At the r²SCAN+D3(BJ) level, C8H9NSe (space group P-1) shows a volume per atom of 10 Å^3/atom.